Computed values

We ran HSE06 on r²SCAN+rVV10 geometries on perovskite-type SrTiO3 in which lanthanum replaces 1 of the strontium atoms and aluminum replaces 1 of the titanium atoms in 4 formula units (most stable candidate in the search, (001) layer of P2 symmetry locked in plane to the LaNiO3 lattice) (remark: not checked against measurements; for one orientation of the dopants) and found that its computed energy band gap is 3.6 eV. When an In atom (bonded to 5 O and 1 H; to 6 O without the defect; 1.94 Å from the defect) at an O vacancy holding two H (charge +2; as one H on metal and a hydroxyl; the missing O was bonded to 3 In; nearest metals In at 1.9 Å, In at 2.1 Å, In at 2.3 Å, In at 3.1 Å and Ga at 3.3 Å) in amorphous In-Ga-Zn-O (In:Ga:Zn = 2:1:1) is calculated with LAK on r²SCAN geometries (remark: such values missed their lab check, which had only other elements; a learned potential made the glass), the ¹¹⁵In NQCC (C_Q) is 81 MHz. We ran transition-state theory on HSE06-D3(BJ)//r²SCAN+rVV10 on the reaction SiH2Cl2(g) → SiHCl2* + H* (dissociative adsorption) at two neighbouring atoms of a step's edge (bare Si and bare Si) on otherwise H-covered Si(001)-2×1 with unrebonded SB steps (4.73 nm² cell) (remark: r2SCAN+rVV10 missed its lab check on barriers; a spin crossing wasn't calculated) and found that its log10 r (r in s⁻¹ per free site), from the gas phase at 1 Torr and 400 °C is 2.7, its log10 r (r in s⁻¹ per free site), from the gas phase at 1 Torr and 600 °C is 2.5, its log10 r (r in s⁻¹ per free site), from the gas phase at 1 Torr and 800 °C is 2.4, its log10 r (r in s⁻¹ per free site), from the gas phase at 1 Torr and 1000 °C is 2.4, its log10 k (s⁻¹) for barrier crossing from the adsorbed state, 400 °C is 10.0 and its log10 k (s⁻¹) for barrier crossing from the adsorbed state, 600 °C is 10.4. We ran rev-vdW-DF2 on splitting of Al(CH3)3F* into Al(CH3)2F* and CH3* on Al-terminated γ-TiAl(110) (remark: this method missed its lab check) and found that its intrinsic activation energy of the surface step, from the adsorbed reactant is 0.15 eV. We ran PBE0-D3(BJ)//ωB97X-D3(BJ) on gaseous CHClBrI (name: bromochloroiodomethane) and found that its IE_v is 9.53 eV. We ran r²SCAN+rVV10 on w-GaN:Gd with Gd at 8.33% of cation sites ((0001) film, -1% epitaxial strain, one Ga44Gd4N48 SQS supercell) (remark: not checked against measurements) and found that its static k value perpendicular to the c-axis at fixed strain is 9.98 and its low-frequency dielectric constant for E ∥ c, clamped cell is 11.40. We ran r²SCAN+rVV10 on w-AlN:In with In at 4.17% of cation sites (cell and ions relaxed to zero stress, single Al46In2N48 SQS cell) and found that its V per cation is 21.11 Å³, its lattice parameter ratio c/a is 1.604 and its ⟨u⟩ is 0.3813. When a free-standing (111) slab of polar orthorhombic (Pca21) HfO2 with 5 cation layers (polar axis along c, 2 H2O adsorbed on each surface and 1 H⁺ transferred from the positive to the negative surface per 45 Å² cell) is calculated with r²SCAN+rVV10 (remark: not checked against measurements; sensitive to the arrangement of H; the k-mesh can miss a band edge), the EA (bulk band edge, positive polar face) is 1.20 eV and the electron affinity of the P− face measured from the bulk E_C is 1.53 eV. We ran scalar-relativistic MP2 on an isolated pair of neutral V and Cr atoms (lowest electronic state found, relative to the separate atoms) (remark: not checked against measurements) and found that its two-body interaction energy at 0.6 Å separation is 524.9 eV, its two-body interaction energy at 0.7 Å separation is 275.0 eV, its two-body interaction energy at 0.8 Å separation is 148.5 eV and its two-body interaction energy at 0.9 Å separation is 81.30 eV. We ran PBEsol on rescaled r²SCAN geometries on S migration by the interstitial mechanism in Ir [Fm-3m] (remark: not checked against measurements; the small cell strains the interstitial, raising its energy; the small cell strains the saddle, raising its energy) and found that its migration energy for three-dimensional diffusion excluding zero-point energy is 1.99 eV and its ZPE-corrected 3D migration barrier (ZPE from r2SCAN) is 1.97 eV. We ran ωB97M-V/SMD//B3LYP-D4 on the oxidation of the Ge–H bond in the Ge cluster model Ge(GeH3)2(OH)-H by H2O2 in aqueous solution (concerted oxidation with 3 additional explicit waters, etchant concentration 1 mol L⁻¹) (remark: this method missed its lab check; probably too high, as this functional overestimates saddles with a long O-O bond) and found that its electronic energy of the transition state relative to the separated reactants (Ge-O forms, H-O forms, Ge-H breaks, O-O breaks and H transfer) is 103.8 kJ/mol. When H2O adsorbed on a full inhibitor layer of aniline (bound by aniline + OH* → C6H6N* + H2O; 2.7 per nm²) on amorphous MoO3 with 4.1 OH/nm² (model of the native oxide on Mo) (1.46 nm² of surface per supercell) is calculated with r²SCAN+rVV10 (remark: one patch of a glass that a learned potential made), the minimum O(molecule)–Mo(surface) distance is 2.44 Å, the minimum H(molecule)–O(surface) distance is 1.96 Å and the net charge of the adsorbed molecule by Bader charge analysis is 0.04 e. We ran rev-vdW-DF2 on SiH4 adsorbate on CoSi2(111), Si-terminated (remark: this method missed its lab check; an adsorbed state has a lower form, perhaps behind a barrier) and found that its adsorption energy ΔE_ads (exothermic negative) is -0.21 eV. When a free pair of neutral nitrogen and xenon atoms (ΔE = E_pair − ΣE_atom, lowest electronic state identified) is calculated with scalar-relativistic MP2 (remark: not checked against measurements), the two-body interaction energy at 0.2 Å separation is 7028.5 eV, the two-body interaction energy at 0.25 Å separation is 4342.1 eV, the two-body interaction energy at 0.3 Å separation is 2863.5 eV, the two-body interaction energy at 0.35 Å separation is 1998.4 eV, the two-body interaction energy at 0.4 Å separation is 1447.3 eV and the two-body interaction energy at 0.45 Å separation is 1064.9 eV. When the gas-phase reaction Ga(NMe2)(OH)2 → Ga(NMe2)(OH) + OH is calculated with a collision-limit estimate on r²SCAN-D4//PBE0-D3(BJ) (remark: not checked against measurements), the log10 of the upper limit to the high-pressure-limit rate constant (s⁻¹) at 200 °C is -27.1, the log10 of the upper limit to the high-pressure-limit rate constant (s⁻¹) at 300 °C is -19.3 and the log10 of the upper limit to the high-pressure-limit rate constant (s⁻¹) at 400 °C is -13.7. When aniline adsorbed on amorphous RuO2 film on Ru(0001) bearing 3.8 OH/nm² (model of the native oxide on Ru) (1.57 nm² of surface per supercell) is calculated with RPBE//r²SCAN+rVV10 (remark: not checked against measurements; its electronic state is in doubt; one patch of a glass that a learned potential made), the molecular E_ads, negative for exothermic adsorption is -0.33 eV.